| compound | space group | case | measured | method | remark | result |
|---|---|---|---|---|---|---|
| rhombohedral GaAlPAs | R3m | - | - | PET-OMAD-S (machine-learned potential) | - | average volume per atom 21.5 Å³ per atom |
| CeOS | - | free-standing 2D crystal | - | PBEsol | doubtful: the smearing may have much effect on the result | electron affinity χ 6.05 eV |
| Ga3AlN3P | P3m1 | +4.5% shear strain between [0001] and [1-100] | - | PBE | - | density of electronic states g(E) within roughly 0.2 eV on either side of the Fermi level 0.058 states/eV per atom |
| La2O3 | P6/mmm | started as P-62m | La2O3 (hexagonal, P-3m1): formation enthalpy = -428.7 kcal/mol, or -3.718 eV/atom (298.15 K) | PBEsol | - | E_f -3.23 eV atom⁻¹ |